DFT results

GGA-PBEsol run on CdHgSSe [P3m1, No. 156] finished: shear modulus (VRH average) = 15.12 GPa, Young's modulus (Voigt–Reuss–Hill average) = 41.58 GPa, c11 = 76.46 GPa, c12 = 48.07 GPa, c13 = 40.63 GPa, c33 = 87.48 GPa
PET-OMAD-S+D3(BJ) (machine-learned potential) run on Al3Tl2P3S3 [Pm, No. 6] finished: shear modulus (VRH average) = 19.65 GPa, Young's modulus (Voigt–Reuss–Hill average) = 51.79 GPa, isotropic Poisson ratio (VRH) = 0.318, longitudinal sound speed in the polycrystalline material = 4.015 km/s, polycrystalline shear wave velocity = 2.076 km/s, elastic Debye temperature θ_D = 245.2 K
PET-OMat-S (machine-learned potential) run on RbZn4P2As [P4/mmm, No. 123] finished: shear modulus (VRH average) = 17.97 GPa, Young's modulus (Voigt–Reuss–Hill average) = 46.47 GPa, c11 = 102.5 GPa, c12 = 15.32 GPa, c13 = 19.16 GPa, c33 = 45.51 GPa
PET-MAD-S 1.6+D3(BJ) (machine-learned potential) run on TiSi4C5 [I-4m2] finished: shear modulus (VRH average) = 121.1 GPa, Young's modulus (Voigt–Reuss–Hill average) = 303.3 GPa, c11 = 443.5 GPa, c12 = 25.03 GPa, c13 = 139.6 GPa, c33 = 343.4 GPa
PET-OMat-S (machine-learned potential) run on MgMnPt4Au2N2 [I4/mmm, No. 139] (remark: not the ground state) finished: shear modulus (VRH average) = 33.32 GPa, Young's modulus (Voigt–Reuss–Hill average) = 93.78 GPa, c11 = 219.1 GPa, c12 = 197.2 GPa, c13 = 124.1 GPa, c33 = 209.4 GPa
PET-MAD-S 1.6 (machine-learned potential) run on Ru2CuAl [P4mm, No. 99] finished: shear modulus (VRH average) = 102.9 GPa, Young's modulus (Voigt–Reuss–Hill average) = 262.8 GPa, c11 = 325.9 GPa, c12 = 109.4 GPa, c13 = 172.8 GPa, c33 = 215.9 GPa
PET-OMat-S+D3(BJ) (machine-learned potential) run on potassium azide [R-3m, No. 166] finished: shear modulus (VRH average) = 2.84 GPa, Young's modulus (Voigt–Reuss–Hill average) = 8.12 GPa, c11 = 23.09 GPa, c12 = 10.50 GPa, c13 = 17.53 GPa, c33 = 48.61 GPa
PET-OMAD-S (machine-learned potential) run on Cu4TiTe2S2 [Fmm2, No. 42] finished: shear modulus (VRH average) = 30.14 GPa, Young's modulus (Voigt–Reuss–Hill average) = 79.22 GPa, maximum phonon frequency at Γ (simulation cell) = 376.9 cm^-1, excess enthalpy over a mechanical mixture of I-42m Cu4TiS4 and I-42m Cu4TiTe4 = 33.13 meV/atom, isotropic Poisson ratio (VRH) = 0.314, longitudinal sound speed in the polycrystalline material = 4.374 km/s
GGA-PBEsol run on InGaAl3Sb5 [R3m, No. 160] finished: shear modulus (VRH average) = 27.44 GPa, Young's modulus (Voigt–Reuss–Hill average) = 69.75 GPa, c11 = 91.52 GPa, c12 = 32.08 GPa, c13 = 27.53 GPa, c33 = 99.17 GPa
GGA-PBEsol run on Sr4SnGeO8 [C2/m] finished: shear modulus (VRH average) = 71.33 GPa, Young's modulus (Voigt–Reuss–Hill average) = 180.0 GPa, isotropic Poisson ratio (VRH) = 0.262, longitudinal sound speed in the polycrystalline material = 6.181 km/s, polycrystalline shear wave velocity = 3.512 km/s
PET-OMat-S (machine-learned potential) run on Zr2AuGa [Cmmm, No. 65] finished: shear modulus (VRH average) = 41.18 GPa, Young's modulus (Voigt–Reuss–Hill average) = 110.3 GPa, isotropic Poisson ratio (VRH) = 0.339, longitudinal sound speed in the polycrystalline material = 4.188 km/s, polycrystalline shear wave velocity = 2.068 km/s, elastic Debye temperature θ_D = 257.4 K
GAM run on Na2GeN2 [I4/mmm, No. 139] finished: shear modulus (VRH average) = 17.99 GPa, Young's modulus (Voigt–Reuss–Hill average) = 45.99 GPa, isotropic Poisson ratio (VRH) = 0.278
SevenNet-0 (machine-learned potential) run on LuSbS4 [C2/c] finished: shear modulus (VRH average) = 15.39 GPa, Young's modulus (Voigt–Reuss–Hill average) = 42.66 GPa, isotropic Poisson ratio (VRH) = 0.386, longitudinal sound speed in the polycrystalline material = 3.982 km/s, polycrystalline shear wave velocity = 1.715 km/s, elastic Debye temperature θ_D = 204.4 K
LDA run on SnPb3S3Se [R3m] finished: shear modulus (VRH average) = 36.60 GPa, Young's modulus (Voigt–Reuss–Hill average) = 91.96 GPa, c11 = 109.6 GPa, c12 = 31.37 GPa, c13 = 47.98 GPa, c33 = 91.96 GPa
GGA-PBEsol run on TaNb2Sb3 [I4_1md, No. 109] finished: shear modulus (VRH average) = 65.79 GPa, Young's modulus (Voigt–Reuss–Hill average) = 171.0 GPa, c11 = 214.9 GPa, c12 = 146.6 GPa, c13 = 101.5 GPa, c33 = 173.7 GPa
MACE-MPA-0 (machine-learned potential) run on BaCo2B2 [I4/mmm, No. 139] finished: shear modulus (VRH average) = 47.68 GPa, Young's modulus (Voigt–Reuss–Hill average) = 118.6 GPa, c11 = 184.1 GPa, c12 = 17.13 GPa, c13 = 39.54 GPa, c33 = 134.8 GPa
GGA-PBEsol run on Ga3Al3P4Bi2 [Pmm2] finished: shear modulus (VRH average) = 36.55 GPa, Young's modulus (Voigt–Reuss–Hill average) = 92.90 GPa, isotropic Poisson ratio (VRH) = 0.271, longitudinal sound speed in the polycrystalline material = 4.869 km/s, polycrystalline shear wave velocity = 2.730 km/s
GGA-PBEsol run on Pb3S2Se [Immm, No. 71] finished: shear modulus (VRH average) = 31.50 GPa, Young's modulus (Voigt–Reuss–Hill average) = 79.95 GPa, isotropic Poisson ratio (VRH) = 0.269, longitudinal sound speed in the polycrystalline material = 3.540 km/s, polycrystalline shear wave velocity = 1.990 km/s
GGA-PBEsol run on Cs2ScLuS4 [P-3m1] finished: shear modulus (VRH average) = 29.79 GPa, Young's modulus (Voigt–Reuss–Hill average) = 74.31 GPa, c11 = 85.70 GPa, c12 = 28.78 GPa, c13 = 27.20 GPa
MACE-MPA-0 (machine-learned potential) run on WMnRuAl [F-43m] finished: shear modulus (VRH average) = 94.79 GPa, Young's modulus (Voigt–Reuss–Hill average) = 252.2 GPa, c11 = 335.7 GPa, c12 = 204.3 GPa, c44 = 121.2 GPa, isotropic Poisson ratio (VRH) = 0.331
PET-OMat-S (machine-learned potential) run on ScAgSe2 [P-42_1m, No. 113] finished: shear modulus (VRH average) = 27.64 GPa, Young's modulus (Voigt–Reuss–Hill average) = 71.38 GPa, c11 = 87.29 GPa, c12 = 37.95 GPa, c13 = 45.98 GPa, c33 = 77.80 GPa
PET-OMat-S (machine-learned potential) run on Zr2Ru3Si [R-3m, No. 166] finished: shear modulus (VRH average) = 45.92 GPa, Young's modulus (Voigt–Reuss–Hill average) = 127.2 GPa, c11 = 253.1 GPa, c12 = 134.4 GPa, c13 = 151.0 GPa, c33 = 286.0 GPa
GGA-PBEsol run on KAgPbF6 [P312, No. 149] finished: shear modulus (VRH average) = 7.54 GPa, Young's modulus (Voigt–Reuss–Hill average) = 20.25 GPa, c11 = 42.87 GPa, c12 = 29.99 GPa, c13 = 15.39 GPa
GGA-PBEsol run on Ba2Mg2As2O [I4/mmm] finished: shear modulus (VRH average) = 31.58 GPa, Young's modulus (Voigt–Reuss–Hill average) = 76.57 GPa, c11 = 96.56 GPa, c12 = 43.57 GPa, c13 = 17.20 GPa
SevenNet-0 (machine-learned potential) run on CdSiF6 [R-3, No. 148] finished: shear modulus (VRH average) = 21.15 GPa, Young's modulus (Voigt–Reuss–Hill average) = 49.73 GPa, c11 = 48.32 GPa, c12 = -0.91 GPa, c13 = 22.44 GPa, c33 = 62.43 GPa
SevenNet-l3i5 (machine-learned potential) run on Ti2RhPtGa2 [P-6m2] finished: shear modulus (VRH average) = 23.63 GPa, Young's modulus (Voigt–Reuss–Hill average) = 67.77 GPa, c11 = 237.4 GPa, c12 = 192.8 GPa, c13 = 124.8 GPa, c33 = 206.7 GPa
MACE-MPA-0 (machine-learned potential) run on TaIrPtNi [I-4m2, No. 119] finished: shear modulus (VRH average) = 119.8 GPa, Young's modulus (Voigt–Reuss–Hill average) = 314.4 GPa, c11 = 395.5 GPa, c12 = 237.2 GPa, c13 = 215.9 GPa, c33 = 389.4 GPa
PET-OMat-S (machine-learned potential) run on Y3Ag2Ga [P4/mmm] finished: shear modulus (VRH average) = 29.03 GPa, Young's modulus (Voigt–Reuss–Hill average) = 75.66 GPa, c11 = 88.04 GPa, c12 = 57.21 GPa, c13 = 47.14 GPa, c33 = 97.03 GPa
BEEF-vdW run on LiSr2AgAs2 [P-6m2, No. 187] finished: shear modulus (VRH average) = 29.83 GPa, Young's modulus (Voigt–Reuss–Hill average) = 72.20 GPa, c11 = 97.50 GPa, c12 = 30.36 GPa, c13 = 18.27 GPa
PET-MAD-S 1.6 (machine-learned potential) run on In2AlGaS6 [P1, No. 1] finished: shear modulus (VRH average) = 18.38 GPa, Young's modulus (Voigt–Reuss–Hill average) = 46.35 GPa, isotropic Poisson ratio (VRH) = 0.261, longitudinal sound speed in the polycrystalline material = 3.986 km/s, polycrystalline shear wave velocity = 2.269 km/s, elastic Debye temperature θ_D = 259.9 K
GGA-PBEsol run on MgZn2AsClI2 [Pm, No. 6] finished: shear modulus (VRH average) = 11.25 GPa, Young's modulus (Voigt–Reuss–Hill average) = 29.23 GPa, maximum phonon frequency at Γ (simulation cell) = 302.6 cm^-1, excess enthalpy over a mechanical mixture of Pm Zn3AsClI2 and Pm Mg3AsClI2 = -39.87 meV/atom, isotropic Poisson ratio (VRH) = 0.300, longitudinal sound speed in the polycrystalline material = 3.055 km/s
GGA-PBEsol run on LuNbN2 [P63/mmc] finished: shear modulus (VRH average) = 188.6 GPa, Young's modulus (Voigt–Reuss–Hill average) = 457.4 GPa, c11 = 502.5 GPa, c12 = 148.3 GPa, c13 = 136.8 GPa, c33 = 542.3 GPa